Computed values

| compound | case | method | remark | fraction of sites with thermodynamically stable charge state 0 [%] | fraction of sites with thermodynamically stable charge state +2 [%] |
|---|---|---|---|---|---|
| oxygen vacancy, low-density amorphous InGaZnO4, 5.53 g/cc | 32 sampled sites that can trap electrons, Fermi level at the conduction band minimum | HSE06 (relaxed in HSE06) | a learned potential made the glass; not checked against measurements | 62 | 38 |